According to r2SCAN+rVV10//rev-vdW-DF2, the reaction CCHCHC* → CHCHC* + C* on Ru(10-11) (remark: the same calculation in rev-vdW-DF2 missed its lab check) has an activation barrier from the adsorbed reactant of 1.45 eV.

According to ωB97X-D3(BJ), gaseous Mn(EtCp) (name: (ethylcyclopentadienyl)manganese) has a zero-point energy of 3.823 eV.

At the RPBE//rev-vdW-DF2 level, ring-C5 adsorbed on Rh(211) (ring-C5: a ring of bare carbon atoms) (remark: the same calculation in rev-vdW-DF2 missed its lab check; the surface itself rearranges) shows a formation energy (against CH4(g) and H2(g)) of 10.61 eV.

At the HSE06 ΔSCF on r2SCAN+rVV10 geometries level, a C atom (in C5HF6O2; bonded to O and 2 C; one of 2 alike) of reacted hexafluoroacetylacetone (enol) (split into C5HF6O2 (on In and Zn) and H (on O)) on clean amorphous InGaZnO<sub>4</sub> (surface coverage 0.86 nm⁻²) (remark: not checked against measurements; one small patch, and a learned potential made the glass; other products may be lower; less sure, as electrons probably drifted into a level that the hole pulls down) shows a core-level C 1s binding-energy shift (relative to C bonded to O and 2 C in gaseous Hhfac, 1.23, 1.43 and 1.54 Å from its heavy neighbours) of -0.84 eV.